First-principles data

formula  system  functional  remark  log10 of the backward rate constant in s⁻¹, including ZPE correction, at 125 °C  log10 of the backward rate constant in s⁻¹, including ZPE correction, at 400 °C
O3≡Ge• dangling bond near the GeO₂/Ge(001) interface  3.7 Å into the amorphous GeO2 from interface 2, total charge 0, reaction: Ge-H + HCl → Ge-Cl + H2  HSE06 + transition-state theory with a kT/h prefactor  one path at one site in one model; not checked against measurements  -12.6  -2.0